We ran PET-MAD-S 1.6 (machine-learned potential) on BaCaTi2O6 in P4/mmm (+4.5% (001) biaxial strain) and found that its cell volume per atom is 12.9 A^3/atom. When KH2PO3Te in Cm (uniaxial strain ε = -1.2% along [010]) is calculated with SCAN, the theoretical minimum vertical band gap is 3.515 eV. We ran PET-OMat-S (machine-learned potential) on Ga2NP in Cm (uniaxial strain ε = +2% along [100]) and found that its strain energy Es is 3.292 meV per atom and its σ_uniaxial (tensile > 0) is 3.231 GPa. We ran DFT (LDA) on Ag2PbGeS4 in C2/m and found that its D(E) averaged from about 0.2 eV below to about 0.2 eV above EF is 0.330 states/eV per atom. We ran PBE+D3 on InGaAsSb in Pmm2 (+2.4% biaxial strain in the (001) plane) and found that its strain energy Es is 6.883 meV per atom and its average of the two in-plane principal stresses (tension taken as positive) is 1.602 GPa. When RuSi2 in Fm-3m (lattice fixed to that of CoSi2) is calculated with WC, the D(E) averaged from about 0.2 eV below to about 0.2 eV above EF is 0.586 states/eV per atom and the average Fermi velocity is 6.619 10⁵ m/s. We ran optB88-vdW on WSi3C4 in P3m1 and found that its enthalpy of formation is 0.02 eV per atom. We ran SevenNet-0 (machine-learned potential) on normal spinel magnesium aluminate and found that its G_VRH is 87.67 GPa, its isotropic Young's modulus in the Voigt–Reuss–Hill (VRH) scheme is 225.6 GPa and its relative energy E_rel (reference: Imma structure) is -45.76 meV per atom. Experiment gives MgAl2O4 (Fd-3m) a shear modulus of 108.3 GPa (spinel, 298 K) and a Young's modulus of 250 GPa (ceramic). We ran PBE0 on MgCdZnO3 in P3m1 (uniaxial strain ε = +0.75% along [1-100]) and found that its theoretical Eg is 3.20 eV. We ran DFT-r2SCAN on β-LiAl in Fd-3m (remark: without LO-TO splitting) and found that its highest Γ-point phonon frequency is 364 cm^-1. When PbAl2TiO6 in I-42m is calculated with SevenNet-l3i5 (machine-learned potential) (remark: without LO-TO splitting), the highest Γ-point phonon frequency is 758 cm^-1. When HfTiV2Si4 in Pm is calculated with PET-OMat-S (machine-learned potential) (remark: without LO-TO splitting), the highest Γ-point phonon frequency is 466 cm^-1.